Computed values

DFT (r2SCAN) run on oP10-chromium tetraboride, (101) facet, top layer B, then B and Cr finished: work function = 5.27 eV
DFT (r2SCAN) run on NbAs in P-6m2, (10-11) surface, ending in As over Nb finished: work function = 4.51 eV
DFT (r2SCAN) run on La2PdPtZn4 in Amm2, (001) surface, ending in La over 2 Zn and Pt finished: work function = 2.62 eV
DFT (r2SCAN) run on Hf3TiSi4 in Pm, (001) surface, ending in Hf over Si finished: work function = 2.77 eV
DFT (r2SCAN) run on InAg2Y in #225, (110) facet, top layer InAg2Y, then InAg2Y finished: work function = 3.82 eV
DFT (r2SCAN) run on Cu3AlSe4 in I-42m, (101) surface, ending in Se over Cu, Se and Al finished: work function = 6.00 eV
DFT (r2SCAN) run on MnMoNb6 in #139, (101) facet, top layer half a layer of Nb, then Mn finished: work function = 3.94 eV
DFT (r2SCAN) run on cubic Ti2CuS4, (111) facet, top layer Ti, then Cu finished: work function = 3.24 eV
DFT (r2SCAN) run on PtCaSi3 in #107, (001) facet, top layer half a layer of Ca, then Pt finished: work function = 2.66 eV
DFT (r2SCAN) run on SrV4O8 in C2/m, (11-2) surface, ending in 2 O over 2 V finished: work function = 3.86 eV
DFT (r2SCAN) run on RuNbO4 in I41md, (110) surface, ending in 2 O over RuNb finished: work function = 6.23 eV
DFT (r2SCAN) run on Rh3GdB2 in #191, (11-21) facet, top layer GdRh2B2, then Rh finished: work function = 4.11 eV
DFT (r2SCAN) run on Cu4Si in #87, (101) facet, top layer Cu, then Cu and Si finished: work function = 4.34 eV
DFT (r2SCAN) run on RuNiHf2Sb2 in #122, (001) facet, top layer Ru (out of NiRu), then Hf2Sb2 finished: work function = 3.55 eV
DFT (r2SCAN) run on L11 AgPt in #166, (01-12) facet, top layer AgPt, then AgPt finished: work function = 4.93 eV
DFT (r2SCAN) run on niobium indium carbide MAX phase, (0001) facet, top layer Nb, then C finished: work function = 4.69 eV
DFT (r2SCAN) run on yttrium palladium borocarbide in #139, (112) facet, top layer B, then YPd2C finished: work function = 4.11 eV
DFT (r2SCAN) run on CoFeB2 in #38, (111) facet, top layer B, then Fe finished: work function = 4.98 eV
DFT (r2SCAN) run on Al5AuPtBa in #44, (011) facet, top layer Al, then Pt finished: work function = 4.39 eV
DFT (r2SCAN) run on Cr3Cu2GeS8 in #166, (0001) facet, top layer half a layer of Ge, then Cu finished: work function = 5.44 eV
r2SCAN+rVV10 run on 1T-silicon ditelluride in #164, (01-13) facet, top layer Te, then Si finished: work function = 4.92 eV
DFT (r2SCAN) run on Cu3Pd2Sr in #191, (10-11) facet, top layer Cu, then Pd finished: work function = 4.08 eV
DFT (r2SCAN) run on CoFe5 in #164, (10-10) facet, top layer 2 Fe, then FeCo finished: work function = 4.04 eV
DFT (r2SCAN) run on L21 InCu2Sc, (100) facet, top layer ScIn, then 2 Cu finished: work function = 3.89 eV
DFT (r2SCAN) run on Ir2LaSi2 in #139, (001) facet, top layer La, then Si finished: work function = 2.42 eV
r2SCAN+rVV10 run on In4AuS3 in #59, (100) facet, top layer In4AuS3, then In4AuS3 finished: work function = 4.25 eV
DFT (r2SCAN) run on β-brass (CuZn) in Pm-3m, (100) surface, ending in Zn over Cu finished: work function = 3.85 eV
DFT (r2SCAN) run on manganese gallium nitride in #221, (110) facet, top layer 2 Mn, then MnGaN finished: work function = 3.63 eV
DFT (r2SCAN) run on GaCo3Ti2 in #164, (0001) facet, top layer Co, then Ti finished: work function = 4.05 eV
DFT (r2SCAN) run on PtNbB in #63, (110) facet, top layer Pt, then B finished: work function = 4.86 eV
DFT (r2SCAN) run on SnAl3Ga2Ba5 in #187, (10-11) facet, top layer Al, then Ba finished: work function = 2.19 eV
DFT (r2SCAN) run on InTiZrN in #164, (0001) facet, top layer Zr, then N finished: work function = 4.55 eV